DFT results

- amorphous InGaZnO4 of low density (5.53 g/cm³), In atom (neighbours O at 2.03, 2.11, 2.12, 2.28 and 2.32 Å; nearest metal Ga at 2.98 Å; 2.58 Å from the defect) at an O vacancy (charge +2; the missing O was bonded to 2 In and 2 Zn; nearest metals In at 2.0 Å, Zn at 2.5 Å, In at 2.6 Å, Zn at 3.1 Å and Zn at 3.3 Å): r²SCAN (remark: not checked against measurements; a learned potential made the glass; includes a lasting rearrangement of the glass; without the cell's charged background, about 0.2 eV higher per unit of positive charge; with the core hole its sign may differ) initial-state In 1s binding-energy shift (relative to its element's mean in the defect-free film) 0.69 eV, initial-state In 1s binding-energy shift (relative to the same atom without the defect) 0.67 eV